Simulation summary

According to DFT-LDA, In substituting for Ge (site 4 of 5) in SnGe9 (Cm) (1 in 27) (remark: doubtful: it includes the strain energy of another functional's geometry) has a ΔE_sub of 0.46 eV.

At the MS-PBEl level, the In_Zn defect in Mg2HgZnTe4 (P-4m2, tetragonal) (substituted fraction x = 1/4) (remark: doubtful: it includes the strain energy of another functional's geometry) shows a ΔE_sub of 0.63 eV.

According to DFT (PBEsol), the Br_Te defect in Cs2TeI4 (I4/mmm, tetragonal) (substituted fraction x = 1/4) (remark: doubtful) has a ΔE_sub of 1.02 eV.

At the HSE06 hybrid DFT level, the In_Sn defect (7-fold site) in Ru3Sn7 (Im-3m, cubic) (substituted fraction x = 1/28) (remark: doubtful) shows a ΔE_sub of 0.48 eV.

According to optB88-vdW, the Ir_Sr defect in strontium stannate (Imma, orthorhombic) (substituted fraction x = 1/8) (remark: doubtful: it includes the strain energy of another functional's geometry) has a ΔE_sub of 10.57 eV.

At the PET-OMAD-S (machine-learned potential) level, the Si_As defect in Sb4AsTe7 (P-3m1, trigonal) (substituted fraction x = 1/4) (remark: doubtful: it includes the strain energy of another functional's geometry) shows a ΔE_sub of 0.05 eV.

At the r2SCAN meta-GGA level, the Pd_Au defect (site 1 of 2) in AuAg2 (P-62m, hexagonal) (substituted fraction x = 1/9) shows a ΔE_sub of -0.11 eV.

At the r2SCAN meta-GGA level, the Fe_Si defect (site 5 of 5) in CaSi2O5 (P-1, triclinic) (substituted fraction x = 1/8) shows a ΔE_sub of 5.88 eV.